Calculated properties

Task: estimate the LAK on r²SCAN geometries result for a Zn atom (bonded to 4 O at 1.98 to 2.10 Å) in amorphous In-Ga-Zn oxide (In:Ga:Zn = 2:1:2) (defect-free, quenched sample 6) (remark: such values missed their lab check; a learned potential made the glass).
Answer: quadrupole coupling C_Q of ⁶⁷Zn 7.0 MHz

Q: What does PBEsol on HSE06 geometries give for the complex formed by yttrium at the hafnium position and yttrium at the zirconium position in ordered Hf0.5Zr0.5O2 (space group No. 7) (polar orthorhombic phase, Hf and Zr in alternate (001) planes, charge -1, spin 1/2, about C1 symmetry, nucleus: Hf with 7 O at 2.06 to 2.22 Å, 2.12 Å from the atom with the most spin) (remark: this charge is never the stable one; the isotropic part lacks core polarization)?
A: The isotropic ¹⁷⁷Hf hyperfine coupling a is -14.2 MHz and the axial ¹⁷⁷Hf hyperfine coupling b (A∥ = a + 2b) is -0.40 MHz.

Q: What does r²SCAN on HSE06 geometries give for titanium at the boron position in c-boron nitride (charge 0, spin 1/2, about D2d symmetry, nucleus: N with 3 B at 1.52 to 1.53 Å and 1 Ti at 1.85 Å, 1.85 Å from the atom with the most spin, mean of 4 alike)?
A: The quadrupole coupling eQVzz/h of ¹⁴N is -2.73 MHz and the net spin on the atom (in its Voronoi cell) is 0.016 electrons.

Q: What does rev-vdW-DF2 give for outward diffusion of F at the Ru(10-11) surface (1.5 F atoms/nm², from its most stable site 2.15 to 4.3 Å deep to that up to 2.15 Å deep) (remark: not checked against measurements; metastable, as a structure with a displaced host atom lies lower; the saddle leads to a state with a displaced host atom)?
A: The overall barrier (without zero-point energy) is 0.63 eV, the zero-point correction to the barrier is -0.04 eV and the rate prefactor (300 °C) is 1e+13 s⁻¹.

Q: What does r2SCAN give for O on N's site with added H near the interface of Al2O3 on GaN(0001) (6.2 Å into the GaN from interface 2, the N face, (000-1), of GaN against Al2O3) (remark: one site in one model; one charge is only metastable; the passivant doesn't stay bonded at the defect; the same calculation in HSE06 missed its lab check)?
A: The transition level above valence band of GaN (+2/+1) is 2.69 eV.

Task: estimate the B3LYP-D4/C-PCM result for the first intermediate in the aqueous cleavage of the Si-O bond of Si(OSiH3)2(OH)-OH (a cluster model of SiO2) by HO2⁻ (keeping its O-O bond) (3 further explicit waters, etchant at 1 mol/L, associative path; at this point: adduct).
Answer: Si-O distance (bond to the leaving group) 1.701 Å

Task: estimate the HSE06 on r²SCAN geometries result for a Ga atom (bonded to 5 O; 3.79 Å from the defect) at an O vacancy holding one H (charge -1; as H on metal; the missing O was bonded to 3 Ga; nearest metals Ga at 1.9 Å, Ga at 2.1 Å, Ga at 2.2 Å, Ga at 3.2 Å and Ga at 3.3 Å) in amorphous In-Ga oxide (In:Ga = 1:5) (remark: such values missed their lab check; a learned potential made the glass; metals trap two of the electrons, and in HSE06 such forms are almost never as stable as charge +1).
Answer: quadrupole coupling C_Q of ⁷¹Ga 15.5 MHz

Task: estimate the PBEsol (partly with r²SCAN force constants) + T-matrix and Boltzmann transport result for Zr on Mg's site in MgO (space group Fm-3m) (charge +1, 1 unpaired electron, no free-carrier scattering, 1e20 defects/cm³) (remark: the same calculation in r2SCAN missed its lab check on dopants that give free carriers; the defect's scattering is probably a little low; leaves out scattering by the defect's spin or reorientation; sensitive to a small gap between the defect's levels).
Answer: lattice thermal conductivity at 200 K 54.7 W/(m K), lattice thermal conductivity at 400 K 29.8 W/(m K) and lattice thermal conductivity at 600 K 20.0 W/(m K)

Q: What does harmonic transition-state theory on RPBE//rev-vdW-DF2 give for the surface reaction SiH2Cl2_ad → SiH2Cl_ad + Cl_ad on Si-terminated TaSi2(10-12) in the presence of 15.7 coadsorbed F per nm² (1.53 nm² surface supercell) (remark: the layer has a lower arrangement that the search missed; the surface itself rearranges; counts from the reactant's rearranged layer; the top may be too high, as its layer is in a higher form than the reactant's; the search may have missed a lower arrangement of the layer; may include a further rebuilding of the surface)?
A: The log10 of the reaction probability per collision from the gas (300 °C, if the layer doesn't block it) is -38.7.

Q: What does HSE06 give for phosphorus at the selenium position in clausthalite (lead monoselenide) (remark: this method missed its lab check)?
A: The highest stable charge is 0.00 e and the lowest stable charge is -1 e.

Task: estimate the r2SCAN result for O vacancy close to the GaN(0001)/HfO2 interface (0.8 Å deep in a-HfO2 on Ga-face GaN (0001), interface 1, 1 Ga + 2 Hf neighbours) (remark: one site in one model; a metastable level in HSE06; includes a wider rearrangement of the stack; not converged with the cell's size; a lower structure may be missing; the same calculation in HSE06 missed its lab check).
Answer: transition level above valence band of GaN (+2/+1) 1.38 eV

Task: estimate the r2SCAN result for an O atom (bonded to 1 In and 2 Ga; 2.93 Å from the defect) at interstitial H (charge +1; as a hydroxyl; nearest metals Ga at 2.5 Å, In at 2.5 Å, Ga at 2.7 Å, In at 2.7 Å and Ga at 3.0 Å) in amorphous InGaO_x (In/Ga = 3/1) (remark: not checked against measurements; a learned potential made the glass; includes a lasting rearrangement of the glass; without the cell's charged background, about 0.2 eV higher per unit of positive charge; with the core hole its sign may differ).
Answer: initial-state O 1s binding-energy shift (relative to its element's mean in the defect-free film) 0.16 eV and initial-state O 1s binding-energy shift (relative to the same atom without the defect) 0.42 eV

Q: What does r2SCAN give for the complex formed by carbon at the arsenic position and sulfur at the arsenic position in zinc-blende gallium monoarsenide (space group No. 216) (q = 0)?
A: The Bader charge of As (mean over 2 atoms 4.4 Å from the defect's centre) is -0.68 e, the Bader charge of As (mean over 2 atoms 5.2 Å from the defect's centre) is -0.68 e, the Bader charge of Ga (mean over 2 atoms 5.8 Å from the defect's centre) is 0.66 e, the Bader charge of As (one atom 5.9 Å from the defect's centre) is -0.67 e and the Bader charge of Ga (mean over 2 atoms 6.4 Å from the defect's centre) is 0.66 e.

Q: What does r²SCAN+rVV10 give for the ligand transfer Cl* + Hdmae → dmae* + HCl (dmae = 2-dimethylaminoethoxide), which hands dmae to a top Ni atom (originally bonded to 5 Cl) on NiCl2(10-14) (1.44 nm² cell) (remark: not checked against measurements; the product has a lower form)?
A: The reaction energy (from the separated reactants to the separated products) is -0.38 eV and the desorption energy of the gaseous product is 0.34 eV.

Task: estimate the RPBE//rev-vdW-DF2 result for the reaction 2 MoF6(g) + 4 (CH3)3CNH2(g) → Mo2N(s) + 4 CH3C(CH2)CH3(g) + 3/2 N2(g) + 12 HF(g) (remark: this method missed its lab check, putting depositions too far uphill).
Answer: electronic reaction energy 6.45 eV, reaction free energy with each gas at 1 bar (200 °C) -2.50 eV, reaction free energy with each gas at 1 bar (300 °C) -4.18 eV and reaction free energy with each gas at 1 bar (400 °C) -5.87 eV

Q: What does HSE06-D3(BJ)//r²SCAN+rVV10 give for the etch step (*NH)3SiF + HF(g) + HF(g) → (*NH)2SiF2 + *NH2 + HF(g) (HF breaking the Si-N back bond, with a second HF as the proton's relay; NH in place of three of the site's O neighbours) on hydroxylated α-cristobalite SiO2(101) surface with a single-silanol density of 4.9 OH/nm² (surface unit cell of 1.63 nm²) (remark: not checked against measurements; a better way to the gas may need less)?
A: The desorption energy of the gaseous product is 0.51 eV.

Task: estimate the ωB97M-V without VV10//ωB97X-D3(BJ) result for gaseous TeCl(OtBu) (name: (tert-butoxo)chlorotellurium) (remark: not checked against measurements).
Answer: mean static electronic polarizability 16.1 Å³

Q: What does HSE06 on r²SCAN geometries give for an O atom (bonded to 2 In and 2 Zn; 3.13 Å from the defect) at interstitial H (charge +1; as a hydroxyl; nearest metals In at 2.5 Å, In at 2.6 Å, Ga at 2.6 Å, Zn at 2.7 Å and In at 2.7 Å) in amorphous 2:1:3 indium-gallium-zinc oxide (remark: such values missed their lab check; a learned potential made the glass)?
A: The quadrupole coupling C_Q of ¹⁷O is 3.27 MHz.

Task: estimate the DD-PBE0 on HSE06 geometries result for Ta on Hf's site next to interstitial N in monoclinic HfO2 (space group P21/c) (charge +1, spin 1/2, about C1 symmetry, nucleus: Ta with 7 O at 2.00 to 2.27 Å and 1 N at 2.10 Å, part of the defect, 2.1 Å from the atom with the most spin) (remark: transition-metal guests' couplings missed their lab check; this charge is never the stable one; the isotropic part lacks core polarization).
Answer: axial ¹⁸¹Ta hyperfine coupling b (A∥ = a + 2b) 1.67 MHz

Task: estimate the r²SCAN+rVV10 result for the reaction H2(g) + CH3* → H* + CH4(g) (exchange with a surface group; the molecule's H atom bonds to the surface group's C atom, and the rest of the molecule stays on the surface) at a surface In atom on otherwise clean InAs(110) (a neighbouring As bears H, 1.57 nm² cell).
Answer: H-C distance at the transition state (a bond that the reaction forms) 1.48 Å, H-H distance at the transition state (a bond that the reaction breaks) 0.98 Å, In-C distance at the transition state (a bond that the reaction breaks) 2.39 Å and lower bound on the transition state's imaginary frequency 1079 cm-1

Task: estimate the r2SCAN result for the Co_Al-N_i pair in Al (aluminium) (space group No. 225) (108-site cell, d_pair = 4.30 Å, 1 host neighbor in common, CN(N–Al) = 4) (remark: not checked against measurements; may not be converged with the k-mesh).
Answer: binding energy (positive if they attract) 0.022 eV

Q: What does rev-vdW-DF2 give for SiH3Cl on the Si-terminated (112) surface of tetragonal MoSi2 bearing 2.4 (CH3)3CN species per nm² (1.65 nm² surface supercell)?
A: The Si-H bond length within the adsorbate is 1.49 Å and the Si-Cl bond length within the adsorbate is 2.08 Å.

Q: What does binary-encounter-Bethe (BEB) theory on Hartree-Fock orbitals with an ωB97M-V threshold give for gaseous SiMe3(OiPr) (name: isopropoxytrimethylsilane) (remark: this method missed its lab check)?
A: The peak total electron-impact ionization cross section is 20.8 Å².

Q: What does r2SCAN give for the recoil ejection of GeCl from the surface of (2×1)-reconstructed Si0.5Ge0.5(100) surface with every dimer atom capped by a single Cl (surface-normal impulse toward the vacuum on all of GeCl, linked to the slab by 3 Ge–Si bonds, its Ge located 2.09 Å below the uppermost atom, 1.22 nm² cell at 0 K) (remark: not checked against measurements)?
A: The frozen-atom removal energy (to take neutral GeCl far away with every atom frozen) is 5.43 eV.

Task: estimate the r²SCAN + T-matrix and Boltzmann transport result for Mo on C's site in C (space group Fd-3m) (charge +2, Mo relaxed off the site, no free-carrier scattering, 1e20 defects/cm³) (remark: this method missed its lab check on dopants that give free carriers).
Answer: mean phonon-defect scattering rate from the mass change alone (4 THz) 3.3 ns⁻¹, mean phonon-defect scattering rate from the mass change alone (6 THz) 40 ns⁻¹, mean phonon-defect scattering rate from the mass change alone (8 THz) 610 ns⁻¹, mean phonon-defect scattering rate from the mass change alone (12 THz) 140 ns⁻¹, mean phonon-defect scattering rate from the mass change alone (16 THz) 65 ns⁻¹ and mean phonon-defect scattering rate from the mass change alone (24 THz) 76 ns⁻¹

Task: estimate the r²SCAN+rVV10 result for one Ar atom in a-As2Se3 (static geometry at the minimum-energy site of one simulation cell, centre 2.85 Å from the closest atom of the guest-free glass, closest contact Ar···As = 3.40 Å) (remark: a learned potential made the glass).
Answer: harmonic wavenumber of the guest with the glass held still (highest mode) 110 cm-1, harmonic wavenumber of the guest with the glass held still (2nd highest mode) 70 cm-1 and harmonic wavenumber of the guest with the glass held still (3rd highest mode) 50 cm-1

Q: What does ωB97M-V/C-PCM//B3LYP-D4 give for the aqueous cleavage of the Si-O bond of Si(OH)3-OC(O)CH3 (a cluster model of deposited SiO2) by acid hydrolysis with H3O⁺ (3 additional explicit H₂O, etchant at 1 mol L⁻¹, associative reaction path) (remark: this method missed its lab check; the change with temperature is unreliable; probably too high, as the hydronium must stay beside the bond)?
A: The log10 of the Eyring rate per bond in s⁻¹ (80 °C, 1 mol/L of etchant) is 1.7 and the log10 of the Eyring rate per bond in s⁻¹ (160 °C, 1 mol/L of etchant) is 1.7.

Q: What does PBE0-D3(BJ)/SMD//B3LYP-D4 give for the wet-etch step in which water, helped by NH3, breaks the Si-Si bond of SiHF-Si on an edge of a ten-atom silicon cluster terminated by H (cluster model of the (100) Si face) (3 additional explicit H₂O, etchant at 1 mol L⁻¹, associative reaction path) (remark: this method missed its lab check)?
A: The Gibbs energy barrier at 25 °C (largest rise from the reactants or any minimum reached first) is 32.2 kJ/mol and the log10 of the Eyring rate per bond in s⁻¹ (25 °C, 1 mol/L of etchant) is 7.2.

Task: estimate the RPBE on rescaled r²SCAN geometries result for a free-standing (111) slab, 0.65 nm thick, of HfN (hafnium(III) nitride) (space group No. 225) (5-layer slab, Hf-terminated on both sides).
Answer: density of states at the Fermi level 0.678 states/(eV atom)

Q: What does optB88-vdW on rev-vdW-DF2 geometries give for an ordered monolayer of the sulfonic acid C6H6O3S (R-SO3H → RSO3* + ½ H2, R = phenyl) on unmodified cobalt (0001) (3.17 molecules/nm², 1 per cell) (remark: not checked against measurements)?
A: The reaction energy per molecule (from the uncoated surface and the gas, negative if favourable) is -1.84 eV.

Task: estimate the optB86b-vdW on r²SCAN geometries result for Mg on Al's site in TiAlN2 (space group I41/amd) (an ordered alloy) (remark: not checked against measurements).
Answer: solution energy (against bulk Mg and bulk Al) -0.14 eV

Task: estimate the HISS result for an O vacancy near the o-HfO2(100)/a-Al2O3 interface (depth 4.6 Å in o-HfO2 (from interface 2), 3-fold Hf-coordinated site) (remark: one site in one model; the same calculation in HSE06 missed its lab check).
Answer: transition level above valence band of orthorhombic HfO2 (+2/+1) 4.21 eV, transition level above valence band of orthorhombic HfO2 (+1/0) 4.76 eV and transition level above valence band of orthorhombic HfO2 (0/-2) 6.08 eV